First-principles data

Task: estimate the HSE06 on r2SCAN+rVV10 geometries result for wurtzite-structure Al0.67Sc0.33N with 8.33% of its cation sites occupied by B (Al28Sc16B4N48 SQS (one configuration), (0001) film strained biaxially by -3%, homogeneous +P to -P or reverse switching through the layered hexagonal structure) (remark: not checked against measurements).
Answer: polarization reversal barrier 342.2 meV per formula unit

Task: estimate the HSE06 on r2SCAN+rVV10 geometries result for Ce-doped polar orthorhombic Hf0.5Zr0.5O2 (Pca2₁) with Ce on 12.5% of cation sites (zero pressure, single Hf14Zr14Ce4O64 SQS realization, uniform (no nucleation or domain walls) switching through the tetragonal phase) (remark: not checked against measurements).
Answer: polarization reversal barrier 39.5 meV per formula unit

Task: estimate the RPA@r2SCAN on r2SCAN+rVV10 geometries result for the noncentrosymmetric orthorhombic Pca2₁ polymorph of ZrO2 (stress-free, uniform polarization reversal through the tetragonal structure) (remark: not checked against measurements).
Answer: polarization reversal barrier 45.6 meV per formula unit

Task: estimate the HSE06 on r2SCAN+rVV10 geometries result for wurtzite-structure GaN with 16.7% of its cation sites occupied by Gd ((0001) thin film, -3% epitaxial strain, one Ga40Gd8N48 SQS supercell, lowest unconstrained path found for ferroelectric switching of 48 f.u.) (remark: not checked against measurements).
Answer: polarization reversal barrier 90.1 meV per formula unit

Task: estimate the r2SCAN result for polar orthorhombic (space group No. 29) Hf0.5Zr0.5O2 co-substituted with La (12.5% of cation sites) and Ti (6.25% of cation sites) plus compensating O-site vacancies (3.12% of O sites) (zero pressure, single Hf13Zr13La4Ti2O62 SQS realization, lowest switching path found with all atoms free to move independently, 32 f.u.) (remark: not checked against measurements).
Answer: polarization reversal barrier 38.9 meV per formula unit

Q: What does r2SCAN give for wurtzite AlN with Yb on 4.17% of the cation sites (stress-free, one quasi-random Al46Yb2N48 cell, lowest unconstrained path found for polarization reversal in 48 formula units) (remark: not checked against measurements)?
A: The polarization reversal barrier is 81.6 meV per formula unit.

Q: What does r2SCAN+rVV10 give for Pca2₁ ZrO2 with 6.25% Gd on cation sites, compensated by vacancies on 1.56% of O sites (ε = -1% (biaxial), (001) film, Zr30Gd2O63 SQS supercell, uniform P reversal along the tetragonal-mediated path) (remark: not checked against measurements)?
A: The polarization reversal barrier is 28.7 meV per formula unit, the ΔE between final and initial polarization states, E_final − E_initial, with dopants kept on their original sites is 18.3 meV per formula unit and the half the switched polarization along c is 50.1 μC/cm2.

Task: estimate the LDA result for Pca2₁ Hf0.5Zr0.5O2 with 6.25% Co on cation sites, compensated by vacancies on 3.12% of O sites (fully relaxed, one Hf15Zr15Co2O62 SQS, uniform shift-across (SA) switching path through Pbcm, O passing through the cation planes) (remark: not checked against measurements).
Answer: polarization reversal barrier 155.6 meV per formula unit and ΔE between final and initial polarization states, E_final − E_initial, with dopants kept on their original sites 20.3 meV per formula unit

Task: estimate the r2SCAN+rVV10 result for polar orthorhombic (Pca21) ZrO2 with Y on 6.25% of the cation sites, Ge on 3.12% of the cation sites and compensating vacancies on 1.56% of the O sites (stress-free, one quasi-random Zr29Y2GeO63 cell, uniform polarization reversal with the polar and spacer layers swapping roles) (remark: not checked against measurements).
Answer: polarization reversal barrier 30.7 meV per formula unit, ΔE between final and initial polarization states, E_final − E_initial, with dopants kept on their original sites 22.7 meV per formula unit and half the switched polarization along c 45.1 μC/cm2

Task: estimate the r2SCAN result for wurtzite-structure AlN with 33.3% of its cation sites occupied by Gd (Al32Gd16N48 SQS (one configuration), (0001) film strained biaxially by 0%, homogeneous +P to -P or reverse switching through the layered hexagonal structure) (remark: not checked against measurements).
Answer: polarization reversal barrier 368.5 meV per formula unit and ΔE between final and initial polarization states, E_final − E_initial, with dopants kept on their original sites 2.5 meV per formula unit

Task: estimate the r2SCAN result for the noncentrosymmetric orthorhombic Pca2₁ polymorph of HfO2 ((101)-oriented film at -2% biaxial strain, lowest unconstrained polarization-switching path found for 32 formula units) (remark: not checked against measurements; the saddle is unconfirmed; its saddle is one of uniform reversal).
Answer: polarization reversal barrier 31.0 meV per formula unit

Task: estimate the HSE06 on r2SCAN+rVV10 geometries result for Sn-doped polar orthorhombic Hf0.5Zr0.5O2 (Pca2₁) with Sn on 12.5% of cation sites (zero pressure, single Hf14Zr14Sn4O64 SQS realization, uniform (no nucleation or domain walls) switching through the tetragonal phase) (remark: not checked against measurements; the tetragonal structure is no minimum here, so the path may pass by others).
Answer: polarization reversal barrier 55.0 meV per formula unit

Q: What does r2SCAN+rVV10 give for wurtzite AlN with 8.33% La on the cation sublattice, the La atoms filling neighboring basal planes in turn (mechanically free, Al44La4N48 cell, lowest of the unconstrained pathways found for reversing the polarization of 48 formula units) (remark: not checked against measurements)?
A: The polarization reversal barrier is 71.9 meV per formula unit.

Q: What does r2SCAN give for Pca2₁ HfO2 with 3.12% Ca on cation sites, compensated by vacancies on 1.56% of O sites ((111)-oriented film at +2% epitaxial strain, biaxial, one Hf31CaO63 special quasirandom structure, uniform switching through the Pbcm phase, oxygen ions passing through the cation planes) (remark: not checked against measurements)?
A: The polarization reversal barrier is 179.6 meV per formula unit, the ΔE between final and initial polarization states, E_final − E_initial, with dopants kept on their original sites is -2.0 meV per formula unit and the half the switched polarization along c is 71.6 μC/cm2.

Task: estimate the r2SCAN result for wurtzite-structure GaN with 4.17% of its cation sites occupied by B (Ga46B2N48 SQS (one configuration), (0001) film strained biaxially by -3%, homogeneous +P to -P or reverse switching through the layered hexagonal structure) (remark: not checked against measurements).
Answer: polarization reversal barrier 615.1 meV per formula unit and ΔE between final and initial polarization states, E_final − E_initial, with dopants kept on their original sites 0.0 meV per formula unit

Task: estimate the r2SCAN+rVV10 result for wurtzite Al0.75Sc0.25N with La on 16.7% of the cation sites (stress-free, one quasi-random Al28Sc12La8N48 cell, lowest unconstrained path found for polarization reversal in 48 formula units) (remark: not checked against measurements; the path passes a structure below both polar states).
Answer: polarization reversal barrier 23.9 meV per formula unit